Simulation summary

Within DFT-r2SCAN, TiSnSe2 in P63/mmc is found to have an ε_2 at 0.5 eV excluding the intraband (Drude) term of 14, an ε_2 at 0.75 eV excluding the intraband (Drude) term of 17, an ε_2 at 1 eV excluding the intraband (Drude) term of 12, an ε_2 at 1.25 eV excluding the intraband (Drude) term of 12, an ε_2 at 1.5 eV excluding the intraband (Drude) term of 14 and an ε_2 at 2 eV excluding the intraband (Drude) term of 14. Within DFT-r2SCAN, YScTeS in R3m is found to have an ε_2 at 0.5 eV excluding the intraband (Drude) term of 64, an ε_2 at 0.75 eV excluding the intraband (Drude) term of 46, an ε_2 at 1 eV excluding the intraband (Drude) term of 24, an ε_2 at 1.25 eV excluding the intraband (Drude) term of 19, an ε_2 at 1.5 eV excluding the intraband (Drude) term of 15 and an ε_2 at 2 eV excluding the intraband (Drude) term of 12. Within DFT-r2SCAN, Ti4NbMn in C2/m, no. 12 is found to have an ε_2 at 3 eV excluding the intraband (Drude) term of 19 and an ε_2 at 5 eV excluding the intraband (Drude) term of 9.8. BaAgGa in P2_13, no. 198 was studied in DFT-r2SCAN, where its ε_2 at 3 eV excluding the intraband (Drude) term equals 9.3 and its ε_2 at 5 eV excluding the intraband (Drude) term equals 2.6. Within DFT-r2SCAN, V2MnCo9 in P4/mmm, no. 123 is found to have an ε_2 at 3 eV excluding the intraband (Drude) term of 24 and an ε_2 at 5 eV excluding the intraband (Drude) term of 6.1. Within DFT-r2SCAN, Sr2Cu4GeAs3 in P-4m2 is found to have an ε_2 at 3 eV excluding the intraband (Drude) term of 11 and an ε_2 at 5 eV excluding the intraband (Drude) term of 8.1. Within DFT-r2SCAN, CrFeRh2 in Pmmm, no. 47 is found to have an ε_2 at 0.5 eV excluding the intraband (Drude) term of 77, an ε_2 at 0.75 eV excluding the intraband (Drude) term of 74, an ε_2 at 1 eV excluding the intraband (Drude) term of 61, an ε_2 at 1.25 eV excluding the intraband (Drude) term of 57, an ε_2 at 1.5 eV excluding the intraband (Drude) term of 55 and an ε_2 at 2 eV excluding the intraband (Drude) term of 36. NdAg2Ge2 in I4/mmm, no. 139 was studied in DFT-r2SCAN, where its ε_2 at 3 eV excluding the intraband (Drude) term equals 12 and its ε_2 at 5 eV excluding the intraband (Drude) term equals 9.4. Within DFT-r2SCAN, Ba2RhIn in Amm2, no. 38 is found to have an ε_2 at 3 eV excluding the intraband (Drude) term of 7.8 and an ε_2 at 5 eV excluding the intraband (Drude) term of 2.7. ScGeTe3 in P2_1/m, no. 11 was studied in r2SCAN+rVV10, where its ε_2 at 3 eV excluding the intraband (Drude) term equals 11 and its ε_2 at 5 eV excluding the intraband (Drude) term equals 10. Zr2VMn3 in R-3m, no. 166 was studied in DFT-r2SCAN, where its ε_2 at 3 eV excluding the intraband (Drude) term equals 16 and its ε_2 at 5 eV excluding the intraband (Drude) term equals 9.8. ScCoCu in Imma, no. 74 was studied in DFT-r2SCAN, where its ε_2 at 3 eV excluding the intraband (Drude) term equals 13 and its ε_2 at 5 eV excluding the intraband (Drude) term equals 7.7. Within DFT-r2SCAN, Tm4B3C4 in P-1, no. 2 is found to have an ε_2 at 3 eV excluding the intraband (Drude) term of 8.0 and an ε_2 at 5 eV excluding the intraband (Drude) term of 6.1. Th4Si3S in I4/mmm was studied in DFT-r2SCAN, where its ε_2 at 3 eV excluding the intraband (Drude) term equals 14 and its ε_2 at 5 eV excluding the intraband (Drude) term equals 6.1. Within DFT-r2SCAN, Sc2OsZn in P4/mmm is found to have an ε_2 at 3 eV excluding the intraband (Drude) term of 13 and an ε_2 at 5 eV excluding the intraband (Drude) term of 12. Within DFT-r2SCAN, La2ScRhPd2Sn3 in Amm2, no. 38 is found to have an ε_2 at 0.5 eV excluding the intraband (Drude) term of 22, an ε_2 at 0.75 eV excluding the intraband (Drude) term of 16, an ε_2 at 1 eV excluding the intraband (Drude) term of 21, an ε_2 at 1.25 eV excluding the intraband (Drude) term of 27, an ε_2 at 1.5 eV excluding the intraband (Drude) term of 28 and an ε_2 at 2 eV excluding the intraband (Drude) term of 21.